{"formula": "Ge1 Si5", "sg": "C2/m", "xc": "PBE", "formation enthalpy [eV/atom]": 0.01}